r2SCAN + dilute-defect thermodynamics gives HfAl (Cmcm) (0.2 at.% excess Hf) (remark: this method missed its lab check on diffusion in compounds; a lower path may exist) an apparent activation energy of b-axis diffusion at 300 °C, Al vacancy mechanism, formation plus migration of 7.06 eV, an apparent activation energy of b-axis diffusion at 300 °C, Hf vacancy mechanism, formation plus migration of 5.95 eV, an apparent b-axis diffusion activation energy at 300 °C, Al antisite–vacancy complex mechanism, formation plus migration of 8.29 eV, an apparent b-axis diffusion activation energy at 300 °C, Hf antisite–vacancy complex mechanism, formation plus migration of 3.80 eV, an effective diffusion activation energy parallel to b at 300 °C, divacancy mechanism, including formation and migration terms of 7.03 eV and an E<sub>a</sub>^eff (Hf_i, b axis, 300 °C), formation + migration of 5.30 eV.